Calculated properties

crystal; symmetry; system; functional; remark; base-10 logarithm of the mass-action constant for pair formation at 100 °C (dilute solution, concentrations per host atom); base-10 logarithm of the mass-action constant for pair formation at 400 °C (dilute solution, concentrations per host atom)
Cu; Fm-3m; C_i–P_Cu defect pair, 108-site supercell; DFT (r2SCAN); "not checked against measurements; only an order of magnitude, with no vibrational entropy"; 4.9; 3.1